With HSE, we obtain for the complex formed by a S-on-O substitution and a Li-on-Zn substitution (SO–LiZn) in zinc(II) oxide (charge 0, spin 1/2, about Cs symmetry, nucleus: Zn with 3 O at 1.93 to 1.95 Å and 1 S at 2.30 Å, 2.3 Å from the atom with the most spin) (remark: this charge is never the stable one) a quadrupole coupling constant of ⁶⁷Zn of 21.6 MHz, an EFG asymmetry parameter η of 0.30, a Voronoi spin population of the atom of 0.016 electrons, a site-projected net spin of s character (PAW sphere) of -0.003 electrons and an atomic d spin population ρ_d (PAW sphere) of 0.014 electrons.